Formula; Space group; Case; measured; Theory; Remark; Formation energy [eV per atom]
Co₅Ga; C2/m, monoclinic; -; -; AM05; doubtful: it includes the strain energy of another functional's geometry; -0.1
GeSbTe₃; P2₁/m, monoclinic; -; -; HSE06; doubtful: it includes the strain energy of another functional's geometry; 0.0
Mg₆SSe₅; C2/m, monoclinic; -; -; HSE06; -; -1.4
Pt2Ag; P21/m; -; -; PET-MAD-S 1.6 (machine-learned potential); -; 0.0
Co4Si3Ge; Cm; -; -; PET-OMat-S (machine-learned potential); -; -0.4
CoAl₆Ge₂; P6̄2m, hexagonal; -; -; HSE06; doubtful: it includes the strain energy of another functional's geometry; -0.1
ScAu₅; P6̄2m, hexagonal; -; -; SG4; doubtful: it includes the strain energy of another functional's geometry; -0.4
Sc6ZnAl5; Cmmm; -; -; PBEsol; -; -0.5
ordered Cs₂Zn₀.₅Cd₀.₅SbH; Pm, monoclinic; -; -; r2SCAN; -; -0.4
MoCl4; C2/m; -; formation enthalpy -504.2 kJ/mol (monoclinic, 298 K); MS2; doubtful: it includes the strain energy of another functional's geometry; -0.9
tungsten dichloride dioxide (WO₂Cl₂); Cc, monoclinic; two-dimensional (2D) nanosheet, 1 layer thick; -; r2SCAN; doubtful: it includes the strain energy of another functional's geometry; -1.8
PtSnTe; Pca2₁, orthorhombic; -; -; BEEF-vdW; doubtful: it includes the strain energy of another functional's geometry; -0.4
Sc₃Pd₂; P4/mmm, tetragonal; -; -; LDA; doubtful: it includes the strain energy of another functional's geometry; -0.7
Nb₄NiInC₂; P6̄m2, hexagonal; -; -; HSE06; doubtful: it includes the strain energy of another functional's geometry; -0.5
In2SiS2Se; P-1; sheet, 1 layer; -; r²SCAN-L; doubtful: it includes the strain energy of another functional's geometry; -0.5
TaMoCo₅Pt; Amm2, orthorhombic; -; -; SevenNet-l3i5 (machine-learned potential); -; -0.2
U₂SbN₂; I4/mmm, tetragonal; -; -; PET-OMat-S (machine-learned potential); -; -1.3
niobium dicarbide (NbC₂); P6₃/mmc, hexagonal; -; -; MS-B86bl; -; 0.8
In6GaP3Sb4; Cm; -; -; r2SCAN; -; -0.2
MgMnCu₂S₄; I4̄2m, tetragonal; -; -; r²SCAN+rVV10; doubtful: it includes the strain energy of another functional's geometry; -0.8
Ta₃W₃Si₂Ge; P6̄2m, hexagonal; -; -; r2SCAN; -; -0.3
Ba₂Ga₃Ge; P6/mmm, hexagonal; -; -; MACE-MPA-0 (machine-learned potential); -; -0.5
AgAu₃Cu₂Ga₄; Amm2, orthorhombic; -; -; r²SCAN+SOC; doubtful: it includes the strain energy of another functional's geometry; -0.1
La₄Pd₃PtSi₄; C2, monoclinic; -; -; BEEF-vdW; doubtful: it includes the strain energy of another functional's geometry; -1.0
In5Sn2; C2/m; -; -; PBEsol; -; 0.0
Zr3FeAl3Si2; P-62m; -; -; PBEsol; -; -0.7
ZrTaCo₃Ni; R3m, rhombohedral; -; -; PET-OMat-S (machine-learned potential); -; -0.3
PtGaAl4; I41/amd; -; -; PET-OMat-S (machine-learned potential); -; -0.5
Mn₅FeC₂; Pmn2₁, orthorhombic; -; -; PBEsol; -; -0.2
ordered PbS₀.₄Se₀.₂Te₀.₄; C2/m, monoclinic; -; -; GAM; doubtful: it includes the strain energy of another functional's geometry; -0.3
MgCu₉Sn₂; R3̄m, rhombohedral; -; -; HSE06; -; 0.0
Mg5Y; R32; -; -; PET-MAD-S 1.6 (machine-learned potential); -; 0.0